Computed values

Within r²SCAN+rVV10, Zn_6 cluster on low-cristobalite SiO2(101) with 4.9 single silanol groups per square nanometre (lowest-energy 3D or upright configuration) is found to have a shortest Zn-Zn distance within the cluster of 2.53 Å, a shortest distance to a surface O atom of 2.41 Å, a net Bader charge on the cluster of 0.18 e, a net Hirshfeld spin moment on the cluster of 0.0 μB and an adhesion energy against the free cluster frozen in this shape (positive if bound) of 0.85 eV.

Zn ad-cluster of 4 atoms on Cu(111) (lowest-energy 3D or upright configuration) was studied in r²SCAN+rVV10, where its shortest Zn-Zn distance within the cluster equals 2.43 Å, its shortest distance to a surface Cu atom equals 2.38 Å, its net Bader charge on the cluster equals 0.46 e, its net Hirshfeld spin moment on the cluster equals 0.0 μB and its adhesion energy against the free cluster frozen in this shape (positive if bound) equals 5.28 eV.

Within r²SCAN+rVV10, a 2-atom Zn cluster on hydroxylated monoclinic HfO2(-111), with 2.3 terminal OH and 2.3 bridging OH per nm² (lowest-energy structure lying parallel to the surface) is found to have a shortest Zn-Zn distance within the cluster of 2.65 Å, a shortest distance to a surface O atom of 2.13 Å, a net Bader charge on the cluster of 0.16 e, a net Hirshfeld spin moment on the cluster of 0.0 μB and an adhesion energy against the free cluster frozen in this shape (positive if bound) of 1.01 eV.

a cluster of 4 Zn atoms on a 1L h-BN sheet (lowest-energy 3D or upright configuration) was studied in r²SCAN+rVV10, where its shortest Zn-Zn distance within the cluster equals 2.58 Å, its shortest distance to a surface N atom equals 3.58 Å, its net Bader charge on the cluster equals 0.05 e, its net Hirshfeld spin moment on the cluster equals 0.0 μB and its adhesion energy against the free cluster frozen in this shape (positive if bound) equals 0.42 eV.

Within r²SCAN+rVV10, an adsorbed zinc cluster of 6 atoms on clean ZrN(100) (lowest-energy structure lying parallel to the surface) (remark: the flat form isn't level) is found to have a shortest Zn-Zn distance within the cluster of 2.43 Å, a shortest distance to a surface N atom of 2.15 Å, a net Bader charge on the cluster of -1.32 e, a net Hirshfeld spin moment on the cluster of 0.0 μB and an adhesion energy against the free cluster frozen in this shape (positive if bound) of 6.36 eV.